Computed values

baddeleyite-type HfO2, Cu-Lu pair (Cu_i–Lu_Hf) by HSE06 hybrid DFT → binding energy (positive if they attract) (Lu_Hf(-1) + Cu_i(+3) → Lu_Hf–Cu_i(+2)) 0.88 eV, binding energy (positive if they attract) (Lu_Hf(-1) + Cu_i(+2) → Lu_Hf–Cu_i(+1)) 0.61 eV, binding energy (positive if they attract) (Lu_Hf(-1) + Cu_i(+1) → Lu_Hf–Cu_i(0)) 0.34 eV, binding energy (positive if they attract) (Lu_Hf(-1) + Cu_i(-1) → Lu_Hf–Cu_i(-2)) 0.00 eV